individual Zr atom on the (211) surface of W by transition-state theory on r2SCAN+rVV10 with PBEsol's prefactor (remark: this method missed its lab check on barriers; the program warned about an electronic state; the slab's magnetism may be an artefact) → single-path hopping rate in the most favorable direction at 25 °C 780 s⁻¹, single-path hopping rate in the most favorable direction at 100 °C 64000 s⁻¹, single-path hopping rate in the most favorable direction at 250 °C 9.8e+06 s⁻¹, single-path hopping rate in the most favorable direction at 400 °C 1.6e+08 s⁻¹
adsorbed In monomer on the clean (001) surface of beta-Mo2N by transition-state theory on r2SCAN+rVV10 with rev-vdW-DF2's prefactor (remark: this method missed its lab check on barriers; the slab's magnetism may be an artefact) → single-path hopping rate in the most favorable direction at 25 °C 550 s⁻¹, single-path hopping rate in the most favorable direction at 100 °C 51000 s⁻¹, single-path hopping rate in the most favorable direction at 250 °C 9e+06 s⁻¹, single-path hopping rate in the most favorable direction at 400 °C 1.6e+08 s⁻¹
individual Au atom on the (110) surface of Ir by transition-state theory on r2SCAN+rVV10 with PBEsol's prefactor (remark: this method missed its lab check on barriers; the program warned about an electronic state; the slab's magnetism may be an artefact) → single-path hopping rate in the most favorable direction at 25 °C 4400 s⁻¹, single-path hopping rate in the most favorable direction at 100 °C 240000 s⁻¹, single-path hopping rate in the most favorable direction at 250 °C 2.2e+07 s⁻¹, single-path hopping rate in the most favorable direction at 400 °C 2.7e+08 s⁻¹
single Al adatom on fully H-passivated 4H-SiC(0001), one H on every outermost Si atom by transition-state theory on rev-vdW-DF2 (remark: the same calculation in r2SCAN+rVV10 missed its lab check on barriers; the prefactor is assumed, and may be tenfold off; only a scale, as the barrier is under 3 kT) → single-path hopping rate in the most favorable direction at 25 °C 1.8e+12 s⁻¹, single-path hopping rate in the most favorable direction at 100 °C 2.9e+12 s⁻¹, single-path hopping rate in the most favorable direction at 250 °C 5.4e+12 s⁻¹, single-path hopping rate in the most favorable direction at 400 °C 8.1e+12 s⁻¹